| formula | symmetry | method | cell volume per atom [A^3/atom] |
|---|---|---|---|
| GdV | P-3m1 | r²SCAN | 25.4 |